Computed values

Within PBE, Si2C3 [I-4m2] (+3.6% shear deformation between [110] and [001]) is found to have a mean distance to the nearest neighbour of 1.800 Å, a shortest distance from C to its first shell of neighbours of 1.677 Å and a longest distance from C to its first shell of neighbours of 1.883 Å. Within PBE, Ag6SiCrO8 [R3] (at the lattice parameters of Ag6SiMoO8) (remark: doubtful) is found to have a mean distance to the nearest neighbour of 1.862 Å and a mean distance from the Cr site to its 4 nearest neighbours of 1.678 Å. Within PBE+D3(BJ), Janus SnSSe [P3m1] (+1.5% biaxial strain in the (0001) plane, other dimensions held) is found to have a mean distance to the nearest neighbour of 2.661 Å, a shortest distance from Se to its first shell of neighbours of 2.716 Å and a longest distance from Se to its first shell of neighbours of 2.716 Å. Ruddlesden–Popper Sr3Ti2O7 [I4/mmm] (-2.4% [110] uniaxial strain, lateral dimensions fixed) was studied in PBE, where its mean distance to the nearest neighbour equals 2.109 Å, its shortest distance from Sr to its first shell of neighbours equals 2.483 Å and its longest distance from Sr to its first shell of neighbours equals 2.791 Å. Within PBEsol, a sheet of Ga (gallium) is found to have a mean distance to the nearest neighbour of 2.624 Å, a height between the outermost atoms of 2.624 Å, a lattice constant a of 2.765 Å, a lattice constant b of 4.684 Å and a mean distance from the Ga site to its 3 nearest neighbours of 2.688 Å. ordered W0.5Mo0.5O3 [P2_1/m] (+1.5% biaxial strain in (001), no Poisson relaxation) was studied in rev-vdW-DF2, where its mean distance to the nearest neighbour equals 1.791 Å, its shortest distance from O to its first shell of neighbours equals 1.684 Å and its longest distance from O to its first shell of neighbours equals 2.096 Å. Within PBE+D3(BJ), trigonal Se [P3221] (+4.5% shear strain between [1-100] and [0001]) is found to have a mean distance to the nearest neighbour of 2.442 Å, a shortest distance from Se to its first shell of neighbours of 2.440 Å and a longest distance from Se to its first shell of neighbours of 2.446 Å. Within PBEsol, ordered Hf0.8Zr0.2N [R-3m] (+1% [11-20] uniaxial strain, lateral dimensions fixed) is found to have a mean distance to the nearest neighbour of 2.241 Å, a shortest distance from Hf to its first shell of neighbours of 2.221 Å and a longest distance from Hf to its first shell of neighbours of 2.265 Å. Sc4InN5 [Immm] (+1.6% biaxial strain in the (010) plane, other dimensions held) was studied in PBE, where its mean distance to the nearest neighbour equals 2.261 Å, its shortest distance from Sc to its first shell of neighbours equals 2.242 Å and its longest distance from Sc to its first shell of neighbours equals 2.326 Å. InSbCl3I3 [P3] (on the lattice of BiSbCl3I3) was studied in PBE+D3(BJ), where its mean distance to the nearest neighbour equals 2.726 Å and its mean distance from the In site to its 6 nearest neighbours equals 2.755 Å. Within PBE+D3(BJ), AuGaSSe [P3m1] (at the lattice parameters of AuAlSSe) is found to have a mean distance to the nearest neighbour of 2.371 Å. CoSi2 (cobalt disilicide) [Fm-3m] (at the lattice parameters of RuSi2) was studied in PBE, where its mean distance to the nearest neighbour equals 2.459 Å and its mean distance from the Co site to its 8 nearest neighbours equals 2.459 Å. ZnGeN2 (zinc germanium nitride) [P3m1] (at the lattice parameters of ZnSiN2) was studied in PBEsol, where its mean distance to the nearest neighbour equals 1.826 Å and its mean distance from the Ge site to its first shell of neighbours equals 1.744 Å. Within LDA, NdZnSbO [P4/nmm] (+1.5% biaxial strain in (001), no Poisson relaxation) is found to have a mean distance to the nearest neighbour of 2.500 Å, a shortest distance from O to its first shell of neighbours of 2.311 Å and a longest distance from O to its first shell of neighbours of 2.311 Å. cubic BaZrO3 [Pm-3m] (+3% biaxial strain in the (001) plane, other dimensions held) was studied in PBE, where its mean distance to the nearest neighbour equals 2.328 Å, its shortest distance from Ba to its first shell of neighbours equals 3.041 Å and its longest distance from Ba to its first shell of neighbours equals 3.085 Å. ordered Ga0.5Al0.5N [P3m1] (+2.4% biaxial strain in (0001), no Poisson relaxation) was studied in PBEsol, where its mean distance to the nearest neighbour equals 1.937 Å, its shortest distance from Al to its first shell of neighbours equals 1.914 Å and its longest distance from Al to its first shell of neighbours equals 1.945 Å.